First-principles data

Au2 Mn1 Pt1 (P4/mmm) / DFT (PBEsol) (remark: not the ground state) / calculated band gap 0.00 eV
C1 Ge6 Pb1 Si6 (Cm), +0.5% equibiaxial strain in (001) / BEEF-vdW / volume 21.3 Å³ per atom